DFT results

revTPSS run on Ag7PbP3S12 [P21/c] (remark: it relaxed far from the starting structure) finished: formation energy from the elements = -0.16 eV atom⁻¹
r²SCAN+rVV10, corrected for spin-orbit coupling run on Na₃WO₄Cl [P4/nmm] finished: formation energy from the elements = -2.29 eV atom⁻¹